Compound  Space group  Theory  Vanadium 3d density of states at the Fermi energy per eV per vanadium atom  Tungsten 5d density of states at the Fermi energy per eV per tungsten atom  Chromium 3d density of states at the Fermi energy per eV per chromium atom
rhombohedral V-W-Cr compound V2W3Cr2  R-3m  DFT-r2SCAN  0.43  0.23  0.35